Calculated properties

Task: estimate the RPBE result for CsTmZnTe₃ (Cmcm).
Answer: E_f -1.10 eV atom⁻¹

Task: estimate the HSE06+D3 result for iron pyroborate (P1̄) (remark: D3 may have made this false).
Answer: E_f -2.16 eV atom⁻¹

Q: What does DFT-r2SCAN give for CuSe₃Br (Pmna)?
A: The E_f is -0.19 eV atom⁻¹.

Q: What does revPBE give for garnet-type Co₃Al₂Si₃O₁₂?
A: The E_f is -1.98 eV atom⁻¹.

Experiment gives Dy2O3 (Ia-3) a formation enthalpy of -1866.6 kJ/mol (298 K).
Task: estimate the DFT (LDA) result for dysprosium oxide (Ia3̄).
Answer: E_f -3.93 eV atom⁻¹

Task: estimate the vdW-DF-cx result for NaBa₂Cu₃S₅ (C2/m).
Answer: E_f -1.10 eV atom⁻¹

Q: What does r²SCAN+D4 give for lithium zinc phosphate (Cc)?
A: The E_f is -2.36 eV atom⁻¹.

Task: estimate the DFT-r2SCAN result for spinel zinc cobaltite.
Answer: E_f -1.50 eV atom⁻¹

Experiment gives CaCO3 (R-3c) a formation enthalpy of -1206.9 kJ/mol (calcite, 298 K).
Q: What does BEEF-vdW give for calcite calcium carbonate?
A: The E_f is -2.32 eV atom⁻¹.

Task: estimate the DFT-r2SCAN result for GdAg2 (I4/mmm).
Answer: E_f -0.25 eV atom⁻¹

Task: estimate the HSE06+D3 result for CoPt3 (Pm-3m).
Answer: E_f -0.30 eV atom⁻¹

Q: What does r²SCAN, corrected for spin-orbit coupling give for Pb₂NbO₂(SeO₃)₂Cl (P2₁)?
A: The E_f is -1.52 eV atom⁻¹.

Q: What does r²SCAN-L give for Cd₄P₂I₃ (Pbca)?
A: The E_f is -0.44 eV atom⁻¹.

Experiment gives MnTe2 (Pa-3) a formation enthalpy of -125.6 kJ/mol.
Task: estimate the RPBE result for pyrite-type manganese ditelluride.
Answer: E_f -0.15 eV atom⁻¹

As measured, MnTiO3 (R-3) has a formation enthalpy of -1358.6 kJ/mol (pyrophanite, 298.15 K).
Q: What does optB86b-vdW give for manganese titanate-I?
A: The E_f is -2.59 eV atom⁻¹.

As measured, Ni4B3 (Pnma) has a formation enthalpy of -179.1 kJ/mol (orthorhombic, 298 K).
Q: What does DFT-r2SCAN give for Ni₄B₃ (Pnma)?
A: The E_f is -0.28 eV atom⁻¹.